1. trigonal Al₅Cu₂Ag₅ [P3m1, trigonal], substitutional Pb impurity at the Ag site (Pb_Ag) (next to 6 Ag and 6 Al), 6.67% Pb: LDA electronic density of states near the Fermi level (within about 0.4 eV) 0.310 states/eV per atom
2. CuSnO2 [P4mm], sheet, 3 layers: PBE+U (remark: doubtful) electronic density of states near the Fermi level (within about 0.2 eV) 0.403 states/eV per atom
3. hexagonal AgCo [P-6m2, hexagonal]: EAM (force field) G_H 45.85 GPa, E_Hill 124.3 GPa, C11 225.9 GPa, C12 130.1 GPa, C13 95.93 GPa, C33 202.2 GPa
4. rhombohedral ordered Ba₀.₅Sr₀.₅TiO₃ [R3m, rhombohedral], substitutional Bi impurity at the Ti site (Bi_Ti) (site 2 of 2), 25% Bi: PBEsol (remark: doubtful) net spin magnetisation per cell 0.441 Bohr magnetons, largest local magnetic moment (spin contribution) 0.084 Bohr magnetons
5. SnTe [R-3m], neutral Te-on-Sn antisite, under +0.75% of biaxial strain in the (0001) plane, 32-atom cell, Te-rich: MACE-MPA-0 (machine-learned potential) E_f 0.5 eV
6. rhombohedral ordered AlP₀.₅As₀.₅ [R3m, rhombohedral]: PBEsol (remark: without LO-TO splitting) highest Γ-point phonon frequency 417 cm-1
7. trigonal ordered In₀.₅Ga₀.₅Se [P-3m1, trigonal], two-dimensional crystal, 2 layers: HSE06@PBE (remark: doubtful) valence band maximum below the vacuum level 6.1 eV
8. Al₃Pt₂, (10-10) thin film, about 11 Å thick: PBEsol vacuum work function 4.8 eV
9. rhombohedral antimony triselenide, two-dimensional crystal, 2 layers: r²SCAN+D3(BJ) EA 4.9 eV [lab value: Sb2Se3 (Pnma): electron affinity = 4.15 eV]
10. BiInSb₂Te₆, two-dimensional crystal: rSCAN (remark: doubtful) valence band maximum below the vacuum level 5.4 eV
11. monoclinic NiLiP₂O₇ [C2, monoclinic], neutral O vacancy defect (Vac_O) (site 4 of 4), 33-atom cell, from the pure elements: r2SCAN E_f 1.0 eV
12. monoclinic Sn₂VS₃Se₃ [Cm, monoclinic], two-dimensional crystal, 1 layer: LDA vacuum work function 5.7 eV